First-principles data

With G0W0@ωB97X-D3(BJ)//ωB97X-D3(BJ), we obtain for gaseous SiCpCl (name: chloro(cyclopentadienyl)silicon) (remark: not checked against measurements) a binding energy of occupied level 11 (counted from the highest, with levels of like energy grouped) of 23.0 eV, a binding energy of occupied level 12 (counted from the highest, with levels of like energy grouped) of 24.5 eV and a binding energy of occupied level 13 (counted from the highest, with levels of like energy grouped) of 27.6 eV.
Calculations on gaseous BMe3(NMe3) (name: trimethyl(trimethylamine)boron) with G0W0@ωB97X-D3(BJ)//ωB97X-D3(BJ) (remark: not checked against measurements) yield a binding energy of occupied level 11 (counted from the highest, with levels of like energy grouped) of 20.9 eV, a binding energy of occupied level 12 (counted from the highest, with levels of like energy grouped) of 20.9 eV, a binding energy of occupied level 13 (counted from the highest, with levels of like energy grouped) of 22.2 eV, a binding energy of occupied level 14 (counted from the highest, with levels of like energy grouped) of 23.7 eV and a binding energy of occupied level 15 (counted from the highest, with levels of like energy grouped) of 29.8 eV.